First-principles data

1. bare W(110) surface relative to amorphous SiO2 with 4.1 OH nm⁻², initial uptake of (cyclopentadienyl)tris(dimethylamido)hafnium after the inhibitor trimethoxy(phenyl)silane (100 Pa; a full layer wherever it stays), precursor at 10 Pa: transition-state theory on r²SCAN+rVV10 (no better than guessing on published processes) (remark: this method missed its lab check on sticking probabilities; first steps on ideal surfaces, not a film's selectivity; one patch of a glass that a learned potential made; the slab has a lower form; this approach missed its lab check on selectivity; uptake on W(110) is rough) base-10 logarithm of the uptake rate on W(110) relative to SiO2 at 150 °C -5.9, base-10 logarithm of the uptake rate on W(110) relative to SiO2 at 250 °C -6.9, base-10 logarithm of the uptake rate on W(110) relative to SiO2 at 350 °C -7.5